Simulation summary

BaHf₂O₅ (space group C2/m), point defect P_{O} (site 5 of 8), 1 in 30 by HSE06 (remark: doubtful: it includes the strain energy of another functional's geometry) -> substitution energy E_sub 6.51 eV
Ag₂BaIn₂ (space group Cmme), point defect Zr_{Ba}, 1 in 6 by r2SCAN (remark: doubtful: the cell's symmetry or starting geometry may have kept it from a lower structure) -> substitution energy E_sub 2.50 eV
Al₈MgSr₃ (space group R3m), point defect Tl_{Al} (site 2 of 4), 1 in 32 by SevenNet-0 (machine-learned potential) -> substitution energy E_sub 0.05 eV
In5N2PAs2 (space group Cm), Sb substituting for As, 1 in 6 by AM05 (remark: doubtful: it includes the strain energy of another functional's geometry) -> substitution energy E_sub 0.73 eV
Ga₃Ge₂O₁₄Sr₃Ta (space group P321), point defect Pb_{Ga}, 1 in 6 by r2SCAN -> substitution energy E_sub 4.07 eV
BeHgTe₄Zn₂ (space group I-4), point defect In_{Zn} (site 2 of 2), 1 in 10 by HSE06 (remark: doubtful) -> substitution energy E_sub 1.38 eV
Ca₅Ge₃ (space group I4/mcm), point defect As_{Ge} (9-fold site), 1 in 12 by PBEsol -> substitution energy E_sub -1.16 eV
Hg₃Se₄Sn (space group I-42m), point defect Au_{Hg} (site 2 of 2), 1 in 12 by HSE06 -> substitution energy E_sub 0.66 eV
Ge₇S₃SeTe₃ (space group P1), point defect C_{Ge} (site 3 of 7), 1 in 14 by HSE06 (remark: doubtful: it includes the strain energy of another functional's geometry) -> substitution energy E_sub 4.27 eV
BeCu2SiTe4 (space group I-42m), Sb substituting for Te, 1 in 16 by r2SCAN (remark: doubtful) -> substitution energy E_sub 0.74 eV
CoPdSi (space group P4/nmm), Ge substituting for Si, 1 in 8 by HSE06 (remark: doubtful: it includes the strain energy of another functional's geometry) -> substitution energy E_sub 0.80 eV
Ag₂Mg₃Sr₂ (space group C2/m), point defect Au_{Mg} (next to 4 Ag and 2 Mg), 1 in 12 by MS0 (remark: doubtful: it includes the strain energy of another functional's geometry) -> substitution energy E_sub -0.70 eV
Ni5GeSi (space group P4/mmm), Zn substituting for Ge, 1 in 4 by MACE-MPA-0 (machine-learned potential) -> substitution energy E_sub 0.60 eV
Ca₆NiSb₂ (space group P-62m), point defect As_{Sb}, 1 in 12 by SOGGA (remark: doubtful: it includes the strain energy of another functional's geometry) -> substitution energy E_sub -0.12 eV
B₂V₃ (space group P4/mbm), point defect Br_{B}, 1 in 12 by PBEsol -> substitution energy E_sub 4.65 eV
Al₃CoCuNi (space group P4mm), point defect Fe_{Ni}, 1 in 4 by HSE06 (remark: doubtful) -> substitution energy E_sub 1.23 eV